crystal & space group & theory & result \\
\hline
CrFNa2O2 & P-3m1 & DFT-r2SCAN & largest spin moment on one atom 2.930 μB \\
In2AlP2Sb & Imm2 & SCAN & mean electron effective mass 0.09 electron masses \\